First-principles data

rock salt AlN with Be on 8.33% of the cation sites and Hf on 8.33% of the cation sites (stress-free, one quasi-random Al40Be4Hf4N48 cell) was studied in PBEsol (remark: the same calculation in r2SCAN+rVV10 missed its lab check), where its energy relative to the wurtzite phase equals 178.0 meV per formula unit.
Within r²SCAN+rVV10, layered hexagonal GaN alloyed with Li and Ta (4.17% and 4.17% of the cation sublattice, respectively), flat layers imposed (unstressed, disorder represented by a single Ga44Li2Ta2N48 quasirandom cell) (remark: not checked against measurements) is found to have an energy relative to the wurtzite phase of 384.6 meV per formula unit.
layered hexagonal AlN alloyed with Li and Hf (12.5% and 25% of the cation sublattice, respectively), flat layers imposed (unstressed, disorder represented by a single Al30Hf12Li6N48 quasirandom cell) was studied in r²SCAN (remark: not checked against measurements), where its energy relative to the wurtzite phase equals 41.1 meV per formula unit.
Within LDA, layered hexagonal GaN alloyed with Zn and Ge (12.5% and 12.5% of the cation sublattice, respectively), flat layers imposed (unstressed, disorder represented by a single Ga36Zn6Ge6N48 quasirandom cell) (remark: not checked against measurements) is found to have an energy relative to the wurtzite phase of 443.2 meV per formula unit.
layered hexagonal ZnO with its layers held flat and Se on 4.17% of the anion sites (unstrained Zn48O46Se2 supercell) was studied in HSE06 on r²SCAN+rVV10 geometries (remark: not checked against measurements), where its energy relative to the wurtzite phase equals 165.9 meV per formula unit.
layered hexagonal AlN alloyed with Li and V (8.33% and 8.33% of the cation sublattice, respectively), flat layers imposed (unstressed, disorder represented by a single Al40Li4V4N48 quasirandom cell) was studied in r²SCAN+rVV10 (remark: not checked against measurements; a structure has almost no gap, so the k-mesh may be too coarse), where its energy relative to the wurtzite phase equals 71.1 meV per formula unit.
Within r²SCAN+rVV10, sphalerite-type AlN with B and La occupying 4.17% and 4.17% of the cation sublattice, respectively (unstressed, disorder represented by a single Al44B2La2N48 quasirandom cell) (remark: not checked against measurements) is found to have an energy relative to the wurtzite phase of 51.7 meV per formula unit.
Within r²SCAN, sphalerite-type AlN with Ga and La occupying 4.17% and 4.17% of the cation sublattice, respectively (unstressed, disorder represented by a single Al44Ga2La2N48 quasirandom cell) (remark: not checked against measurements) is found to have an energy relative to the wurtzite phase of 44.7 meV per formula unit.
zinc blende AlN with Be on 16.7% of the cation sites and Zr on 16.7% of the cation sites (stress-free, one quasi-random Al32Be8Zr8N48 cell) was studied in r²SCAN (remark: not checked against measurements; sensitive to the k-mesh or electronic state), where its energy relative to the wurtzite phase equals 61.5 meV per formula unit.
Within r²SCAN, layered hexagonal ZnO, held flat, with Sn substituted on 2.08% of cation sites and 2.08% of cation sites left vacant for charge compensation (unstressed, disorder represented by a single Zn46SnO48 quasirandom cell) (remark: not checked against measurements) is found to have an energy relative to the wurtzite phase of 86.8 meV per formula unit.
sphalerite-type AlN with Mg and Hf occupying 25% and 25% of the cation sublattice, respectively (unstressed, disorder represented by a single Al24Mg12Hf12N48 quasirandom cell) was studied in r²SCAN (remark: not checked against measurements), where its energy relative to the wurtzite phase equals -25.8 meV per formula unit.
Within r²SCAN+rVV10, cubic rocksalt (B1) GaN with beryllium and hafnium substituting 12.5% and 12.5% of the cations, respectively (unstressed, disorder represented by a single Ga36Be6Hf6N48 quasirandom cell) (remark: this method missed its lab check) is found to have an energy relative to the wurtzite phase of 617.2 meV per formula unit.
layered hexagonal AlN alloyed with Li and Si (2.08% and 4.17% of the cation sublattice, respectively), flat layers imposed (unstressed, disorder represented by a single Al45Si2LiN48 quasirandom cell) was studied in HSE06 on r²SCAN+rVV10 geometries (remark: not checked against measurements), where its energy relative to the wurtzite phase equals 214.9 meV per formula unit.
Al0.75Sc0.25N in the sodium chloride structure with Hf occupying 4.17% of the cation positions and C occupying 4.17% of the anion positions (unstressed, disorder represented by a single Al34Sc12Hf2C2N46 quasirandom cell) was studied in HSE06 on r²SCAN+rVV10 geometries (remark: the same calculation in r2SCAN+rVV10 missed its lab check), where its energy relative to the wurtzite phase equals 160.9 meV per formula unit.
zincblende ZnO with 4.17% Ge and 4.17% charge-compensating vacancies on the cation sublattice (unstressed, disorder represented by a single Zn44Ge2O48 quasirandom cell) was studied in r²SCAN+rVV10 (remark: not checked against measurements), where its energy relative to the wurtzite phase equals 20.6 meV per formula unit.
Al0.67Sc0.33N in the sodium chloride structure with Zn occupying 4.17% of the cation positions and O occupying 4.17% of the anion positions (unstressed, disorder represented by a single Al30Sc16Zn2N46O2 quasirandom cell) was studied in r²SCAN (remark: the same calculation in r2SCAN+rVV10 missed its lab check), where its energy relative to the wurtzite phase equals 164.1 meV per formula unit.
Within PBEsol, zinc blende GaN with Fe on 4.17% of the cation sites (stress-free, one quasi-random Ga46Fe2N48 cell) (remark: not checked against measurements) is found to have an energy relative to the wurtzite phase of 10.8 meV per formula unit.
layered hexagonal GaN alloyed with Li and Hf (2.08% and 4.17% of the cation sublattice, respectively), flat layers imposed (unstressed, disorder represented by a single Ga45Hf2LiN48 quasirandom cell) was studied in LDA (remark: not checked against measurements), where its energy relative to the wurtzite phase equals 408.4 meV per formula unit.
Within HSE06 on r²SCAN+rVV10 geometries, layered hexagonal (held flat) AlN with Ga on 12.5% of the cation sites and Lu on 12.5% of the cation sites (stress-free, one quasi-random Al36Ga6Lu6N48 cell) (remark: not checked against measurements) is found to have an energy relative to the wurtzite phase of 230.2 meV per formula unit.
layered hexagonal (held flat) ZnS with Cd on 4.17% of the cation sites (stress-free, one quasi-random Zn46Cd2S48 cell) was studied in LDA (remark: not checked against measurements), where its energy relative to the wurtzite phase equals 354.6 meV per formula unit.
Within LDA, zinc-blende AlN doped with 18.8% Mg on the cation sublattice and compensated by 6.25% vacancies on the N sublattice (unstressed, disorder represented by a single Al39Mg9N45 quasirandom cell) (remark: not checked against measurements) is found to have an energy relative to the wurtzite phase of 101.0 meV per formula unit.
layered hexagonal GaN alloyed with Li and P (8.33% and 8.33% of the cation sublattice, respectively), flat layers imposed (unstressed, disorder represented by a single Ga40Li4P4N48 quasirandom cell) was studied in HSE06 on r²SCAN+rVV10 geometries (remark: not checked against measurements), where its energy relative to the wurtzite phase equals 364.8 meV per formula unit.
Within LDA, layered hexagonal (held flat) AlN with P on 8.33% of the anion sites (stress-free, Al48P4N44 cell) (remark: not checked against measurements) is found to have an energy relative to the wurtzite phase of 320.6 meV per formula unit.
Within LDA, Mn-doped rocksalt ZnO with 25% of the cation sites substituted (unstressed, disorder represented by a single Zn36Mn12O48 quasirandom cell) (remark: the same calculation in r2SCAN+rVV10 missed its lab check; an electronic state is unsure; a structure has almost no gap, so the k-mesh may be too coarse) is found to have an energy relative to the wurtzite phase of 168.2 meV per formula unit.